Q: What does r2SCAN+rVV10 give for As in Cmce?
A: The CIELAB lightness L* is 71, the CIE 1976 a* coordinate is -1, the CIELAB b* is -3 and the chroma in the CIE L*a*b* colour space is 3.

Task: estimate the r²SCAN result for the barium calcium germanide BaCaGe₃ in No. 63.
Answer: ε′(633 nm) 7.1 and imaginary part of the dielectric function at 633 nm 13